Computed values

ZnBa$_2$O$_2$Cl$_2$ [C2/m, #12] by PBEsol => formation energy -2.34 eV per atom
MgCuAl intermetallic [P$\bar{6}$2m, #189] by r²SCAN+SOC => formation energy -0.13 eV per atom
AlGa$_2$InSb$_2$As$_2$ [Cm, #8] by HSE06 => formation energy -0.33 eV per atom
CaAuZn$_2$Si (calcium gold zinc silicide) [I4mm, #107] by r²SCAN+SOC => formation energy -0.50 eV per atom
Ga$_5$PAs$_3$Sb [Imm2, #44] by r2SCAN => formation energy -0.39 eV per atom
YTaGe (yttrium tantalum germanide) [P4/nmm, #129] by r2SCAN => formation energy -0.68 eV per atom
Na2InLaIBr5 [No. 1] by PET-MAD-S 1.6 (machine-learned potential) => formation energy -1.81 eV per atom
SnHgNa$_2$SSe$_3$ [Cm, #8] by PBEsol => formation energy -0.60 eV per atom
Pd$_3$Co$_2$MnTi$_3$Zr$_3$ [Cmm2, #35] by PBEsol (remark: doubtful: it relaxed to a cell whose proportions differ from the given one's by over 8%) => formation energy -0.47 eV per atom
WReS$_4$ (tungsten rhenium sulfide) [P$\bar{6}$m2, #187] by HSE06+D3(BJ) => formation energy -0.70 eV per atom
Ta$_2$Hf$_5$ intermetallic [I4/mmm, #139] by PET-MAD-S 1.6 (machine-learned potential) => formation energy 0.08 eV per atom
CsB3S5 [P1] by AM05 => formation energy -0.77 eV per atom